Within DFT (r2SCAN), self-trapped holes (a peroxide at charge +2) in amorphous InGaZnO4 (cooled at 3 K/ps) (on atoms within a few Å of an O site at the top of the valence band, originally bonded to Ga at 1.80 Å, Zn at 1.91 Å, Zn at 1.98 Å) (remark: a learned potential made the glass; not checked against measurements, and a related check on crystals missed; one site in one model; the holes would rather be in the valence band) is found to have a (+2/0) CTL below the CBM of 1.69 eV and a (+2/0) CTL above the VBM of -0.14 eV.